{"formula": "Sc5Si3", "sg": "P63/mcm", "case": "neutral Sc vacancy (8-fold site), 32-atom cell, Si-rich", "xc": "PBEsol", "E_form [eV]": 1.59}
{"formula": "BaCaSn2O6", "sg": "Pmn21", "case": "neutral O vacancy (site 1 of 4), 40-atom cell, from the pure elements", "xc": "PBEsol", "E_form [eV]": 3.97}
{"formula": "RuBr3", "sg": "P63/mcm", "case": "neutral Cu interstitial, 24-atom cell, Ru-rich", "xc": "BEEF-vdW", "remark": "doubtful: it includes the strain energy of another functional's geometry", "E_form [eV]": 0.33}
{"formula": "HfTiPt2Se8", "sg": "C2", "case": "neutral antisite Ti on the Pt sublattice (site 1 of 2), 36-atom supercell, referenced to the pure elements", "xc": "SevenNet-0 (machine-learned potential)", "remark": "doubtful: it includes the strain energy of another functional's geometry", "E_form [eV]": -2.28}
{"formula": "Cu2CdGeS2Te2", "sg": "Fmm2", "case": "neutral antisite Ge on the Te sublattice, 32-atom supercell, referenced to the pure elements", "xc": "r²SCAN", "E_form [eV]": 1.49}
{"formula": "BaP2O4H4", "sg": "Ccce", "case": "neutral H vacancy, 44-atom supercell, referenced to the pure elements", "xc": "LDA", "remark": "doubtful: it includes the strain energy of another functional's geometry", "E_form [eV]": 1.70}
{"formula": "AgAl", "sg": "C2/m", "case": "neutral O in an interstitial position, Ag-rich limit, 24-atom supercell", "xc": "r²SCAN", "E_form [eV]": -3.71}
{"formula": "Rb2KNiF6", "sg": "Fm-3m", "case": "neutral antisite Rb on the K sublattice, 40-atom supercell, referenced to the pure elements", "xc": "PBEsol", "E_form [eV]": 0.25}
{"formula": "BaPdSbO6", "sg": "P312", "case": "neutral H in an interstitial position, 27-atom supercell, referenced to the pure elements", "xc": "PBEsol", "E_form [eV]": -2.00}
{"formula": "Sr2CaGa2Ge2", "sg": "Immm", "case": "neutral antisite Ca on the Sr sublattice, 35-atom supercell, referenced to the pure elements", "xc": "PBEsol", "E_form [eV]": -0.05}
{"formula": "In3N2As", "sg": "Cm", "case": "neutral N vacancy (site 4 of 4), 36-atom supercell, referenced to the pure elements", "xc": "rMS-RPBEl", "remark": "doubtful: it includes the strain energy of another functional's geometry", "E_form [eV]": 0.61}
{"formula": "HfTa2NbC4", "sg": "Pmm2", "case": "neutral Hf vacancy, 32-atom cell, from the pure elements", "xc": "r2SCAN+SOC", "remark": "doubtful: it includes the strain energy of another functional's geometry", "E_form [eV]": 5.63}
{"formula": "Hf4TiS4Se6", "sg": "P3m1", "case": "neutral Hf vacancy (site 3 of 4), 45-atom supercell, referenced to the pure elements", "xc": "SevenNet-l3i5+D3(BJ) (machine-learned potential)", "E_form [eV]": 7.30}
{"formula": "CaLaAuCu", "sg": "F-43m", "case": "neutral antisite La on the Au sublattice, 32-atom supercell, referenced to the pure elements", "xc": "r2SCAN+SOC", "remark": "doubtful: it includes the strain energy of another functional's geometry", "E_form [eV]": 3.10}
{"formula": "MgZn5S5Se", "sg": "R3m", "case": "neutral S vacancy (site 4 of 5), 36-atom supercell, referenced to the pure elements", "xc": "PBEsol", "remark": "doubtful: it relaxed to a cell whose proportions differ from the given one's by over 8%", "E_form [eV]": 3.66}
{"formula": "Ta4Mo3Ir", "sg": "Pmmm", "case": "neutral Mo vacancy (8-fold site), 32-atom supercell, referenced to the pure elements", "xc": "MACE-MPA-0 (machine-learned potential)", "E_form [eV]": 3.20}
{"formula": "PtCuAl2", "sg": "Fm-3m", "case": "neutral Pt vacancy, 32-atom supercell, referenced to the pure elements", "xc": "optB88-vdW", "E_form [eV]": 2.67}
{"formula": "Ti5V3C4", "sg": "Cm", "case": "neutral Ti vacancy (site 4 of 5), 36-atom supercell, referenced to the pure elements", "xc": "MS-B86bl", "remark": "doubtful: it includes the strain energy of another functional's geometry", "E_form [eV]": 4.67}
{"formula": "La4As2SbBi", "sg": "P2/m", "case": "neutral H in an interstitial position, 32-atom supercell, referenced to the pure elements", "xc": "MACE-MPA-0 (machine-learned potential)", "E_form [eV]": 0.14}
{"formula": "KHgC2N2I", "sg": "Cmcm", "case": "neutral I vacancy, 28-atom supercell, referenced to the pure elements", "xc": "r2SCAN+rVV10", "E_form [eV]": 3.32}
{"formula": "FeRh2Al3", "sg": "P4/mmm", "case": "neutral Rh vacancy, 24-atom supercell, referenced to the pure elements", "xc": "LDA", "remark": "doubtful: it includes the strain energy of another functional's geometry", "E_form [eV]": 2.45}
{"formula": "HfSnS3Te", "sg": "Cm", "case": "neutral antisite Sn on the S sublattice (site 2 of 6), 24-atom supercell, referenced to the pure elements", "xc": "r²SCAN", "remark": "doubtful: it includes the strain energy of another functional's geometry", "E_form [eV]": 1.77}
{"formula": "GaAlN2", "sg": "P4/nmm", "case": "neutral H in an interstitial position, 32-atom supercell, referenced to the pure elements", "xc": "SCAN+rVV10", "E_form [eV]": 3.43}
{"formula": "Sr3Rh8B6", "sg": "Fmmm", "case": "neutral Rh vacancy (site 2 of 3), 34-atom supercell, referenced to the pure elements", "xc": "r²SCAN", "E_form [eV]": 2.93}